Within r2SCAN, arsenopyrite-type RuSbTe is found to have a mean on site force constant (Ru) of 249 N/m, a mean on site force constant (Sb) of 161 N/m and a mean on site force constant (Te) of 202 N/m.
Holes in ScCu₂YO₂Se₂ (P4mm, no. 99) was studied in r2SCAN + spin-orbit coupling (remark: The undoped crystal's own electrons and holes change the coefficient by 10 μV/K or more up to 10¹⁸ per cm³ at 900 K, and the second set's often at heavier doping and lower temperature too. Those values hang on the gap, and on giving electrons and holes the same relaxation time. r2SCAN usually makes a gap too narrow. HSE06 gives these bands a gap of 2.10 eV), where its highest power factor over relaxation time (300 K) equals 21 ×10¹⁰ W/(m K² s), its highest power factor over relaxation time (600 K) equals 48 ×10¹⁰ W/(m K² s) and its highest power factor over relaxation time (900 K) equals 61 ×10¹⁰ W/(m K² s).
Holes in SnInAuS₃ (Cmcm, no. 63) was studied in HSE06 + spin-orbit coupling, where its Seebeck coefficient at 900 K (doping 1e+18 per cm³) equals 604 μV/K, its Seebeck coefficient at 900 K (doping 1e+19 per cm³) equals 410 μV/K, its Seebeck coefficient at 900 K (doping 1e+20 per cm³) equals 219 μV/K and its Seebeck coefficient at 900 K (doping 1e+21 per cm³) equals 85 μV/K.
Within r2SCAN+U, MoVSr₄O₈ (C2/m, no. 12) (remark: without LO-TO splitting) is found to have a highest zone-center phonon frequency of 712 cm⁻¹.
Within PBEsol + spin-orbit coupling, AuHf₂ (I4/mmm, no. 139) is found to have a resistivity at 300 K (a) of 31 μΩ cm and a resistivity at 300 K (c) of 33 μΩ cm.
GaInCa₂O₅ (Cmc2₁, no. 36) was studied in r2SCAN, where its electron Frohlich coupling equals 1.54, its electron polaron binding equals 105 meV, its electron polaron mass equals 0.46 m_e, its hole Frohlich coupling equals 4.43, its hole polaron binding equals 319 meV and its mean longitudinal polar phonon equals 67 meV.
Cr₂AgTe₄ (Fd3̄m, no. 227) was studied in PBEsol, where its resistivity at 300 K equals 61 μΩ cm.
Within r2SCAN+rVV10, Ag₂Ba₂AsP (P6̄m2, no. 187) (at 600 K) is found to have a frequency below which heat is carried in 100 nm grains (50%) of 54 cm-1 and a frequency below which heat is carried in 100 nm grains (90%) of 98 cm-1.
Within r2SCAN, RhCaBa₃O₆ (R3̄c, no. 167) (remark: without LO-TO splitting) is found to have a highest zone-center phonon frequency of 558 cm⁻¹.
Within r2SCAN, Cu₄Zr₃Si₆ (I4/mmm, no. 139) is found to have a mean on site force constant (Zr) of 185 N/m, a mean on site force constant (Cu) of 131 N/m and a mean on site force constant (Si) of 163 N/m.
Y4Al4O11 (P1) was studied in r2SCAN (remark: without LO-TO splitting), where its highest zone-center phonon frequency equals 730 cm⁻¹.
AuRuP₂O₈ (P1̄, no. 2) was studied in r2SCAN (remark: without LO-TO splitting), where its highest zone-center phonon frequency equals 1125 cm⁻¹.